Calculated properties

* In2GaP3 (indium gallium phosphide) (P3m1), in the In2GaAs3 lattice: PBEsol shear modulus (Hill average) 33.26 GPa, Young's modulus (Hill average) 78.39 GPa, elastic constant C11 87.85 GPa, elastic constant C12 18.96 GPa, elastic constant C13 13.35 GPa, elastic constant C33 98.92 GPa
* Zn-Mn compound Zn3Mn (Pm-3m), in the Ni3Mn lattice: SevenNet-0 (machine-learned potential) shear modulus (Hill average) 51.05 GPa, Young's modulus (Hill average) 143.5 GPa, elastic constant C11 285.2 GPa, elastic constant C12 236.7 GPa, elastic constant C44 83.53 GPa, Poisson's ratio (Hill average) 0.405